Calculated properties

r2SCAN run on LiPr2NbO6 [P21/c] finished: volume = 12.7 Å³ per atom